Computed values

Formula & Space group & System & Functional & Remark & Result \\
\hline
Ce$_{4}$S$_{5}$O$_{3}$ & P$\bar{4}$3m, #215 & - & SevenNet-0 (machine-learned potential) & - & formation energy -2.08 eV/atom \\
Ga$_{2}$In$_{4}$AsSb$_{5}$ & Pmm2, #25 & - & PET-OMAD-S (machine-learned potential) & - & average volume per atom 31.4 Å^3/atom \\
YNpH$_{4}$ & P4/mmm, #123 & - & PBEsol & doubtful: the average over energy may be far from the value at the Fermi level itself, and can even change the other way & density of states within about 0.4 eV of the Fermi energy 0.831 states/eV per atom \\
CaNbVO6 & Cm & - & PBEsol & doubtful: the cells may differ in a second way, such as a distortion that only some of them made, so their differences needn't come from the stated change & average volume per atom 12.8 Å^3/atom \\
V$_{5}$Mo$_{2}$ & C2/m, #12 & (100)-oriented surface, film thickness 4.5 Å & r2SCAN & - & density of states within about 0.2 eV of the Fermi energy 1.217 states/eV per atom \\
NiAs-type AlP & P63/mmc & - & r2SCAN & - & density of states within about 0.4 eV of the Fermi energy 0.154 states/eV per atom \\
Nb$_{2}$Pt & I4/mcm, #140 & (101)-oriented surface, film thickness 10.0 Å & HSE06 & doubtful: it includes the strain energy of another functional's geometry & surface energy σ 2.59 J/m^2 \\
Fe$_{4}$Al$_{3}$Si & P4/mmm, #123 & - & HSE06 & - & total magnetic moment per atom 0.23 μB per atom \\
Fr$_{2}$CuF$_{6}$ & Fm$\bar{3}$m, #225 & neutral F self-interstitial, 36 atoms/cell & PBEsol & - & spin polarization P close to the Fermi level 77.32 %; net magnetic moment of the simulation cell (spin only) 3 Bohr magnetons; highest spin moment of any atom 0.478 Bohr magnetons \\
CsRb$_{2}$Au$_{3}$As$_{2}$ & R$\bar{3}$m, #166 & Zn atom occupying an Au lattice site, substituted fraction x = 1/12 & PBEsol & doubtful & substitutional energy 0.61 eV \\
WMoS$_{2}$Te$_{2}$ & P2/m, #10 & 2D form, 2 ML & HSE06+D3 & - & calculated minimum direct band gap 1.770 eV \\
Cu$_{2}$HgGeS$_{2}$Se$_{2}$ & C2, #5 & Cl atom occupying a Se lattice site, substituted fraction x = 1/8 & r2SCAN & - & net magnetic moment of the simulation cell (spin only) 0.993 Bohr magnetons; highest spin moment of any atom 0.171 Bohr magnetons \\
SrMg$_{2}$In$_{9}$ & P4/mmm, #123 & Li atom occupying a Mg lattice site, substituted fraction x = 1/8 & PBEsol & - & density of states within about 0.4 eV of the Fermi energy 0.419 states/eV per atom \\
HfFeNiSi2 & I-4m2 & - & HISS & - & density of states within about 0.4 eV of the Fermi energy 0.266 states/eV per atom \\
RbKTl$_{2}$Cl$_{4}$ & P2/m, #10 & neutral K-on-Rb antisite defect, 32 atoms per supercell, pure elements as reference & HSE06 & - & defect formation energy -0.04 eV \\
Hf$_{2}$Zn & I4/mmm, #139 & (100)-oriented surface, film thickness 8.0 Å & r²SCAN+SOC & doubtful: it includes the strain energy of another functional's geometry & surface energy σ 2.14 J/m^2 \\
LaSe$_{2}$ (lanthanum diselenide) & C2/m, #12 & neutral missing La atom, Se-rich case, periodic cell with 24 atoms & PBEsol+D3(BJ) & doubtful: it includes the strain energy of another functional's geometry & defect formation energy 3.23 eV \\
Sr$_{2}$UCu$_{2}$S$_{5}$ & C2/m, #12 & (010)-oriented surface, film thickness 3.9 Å & HSE12 & - & EA 2.11 eV \\
LaVO$_{4}$ (lanthanum vanadate) & I4$_{1}$/a, #88 & Cl atom occupying an O lattice site, 3.12% Cl-doped & Hartree-Fock & doubtful: the cell isn't fully relaxed & net magnetic moment of the simulation cell (spin only) 1 Bohr magnetons; highest spin moment of any atom 0.857 Bohr magnetons \\
LuWO$_{4}$Cl & P$\bar{1}$, #2 & neutral missing W atom, 28 atoms per supercell, pure elements as reference & vdW-DF & doubtful: it includes the strain energy of another functional's geometry & defect formation energy 12.56 eV \\
LiNbO2 & P63/mmc & Na substituting for Li, 1 in 8 & r2SCAN & - & cell length a 2.912 angstrom; c 10.57 angstrom; doped-site bond distance d$_{avg}$, averaged over the 6 nearest neighbours 2.202 angstrom; change in average atomic volume 2.173 % \\
MgAu$_{4}$Zn$_{2}$Al & R$\bar{3}$m, #166 & (10$\bar{1}$0)-oriented surface, film thickness 5.2 Å & HSE06 & doubtful & density of states within about 0.2 eV of the Fermi energy 0.250 states/eV per atom \\
Sc6CN2 & C2/m & - & PBEsol & - & lowest zone-center optical phonon frequency (negative if imaginary) 173.8 cm⁻¹ \\
MnPt$_{4}$Co$_{2}$Ni$_{2}$ & Immm, #71 & - & PBEsol & - & total magnetic moment per atom 1.00 μB per atom \\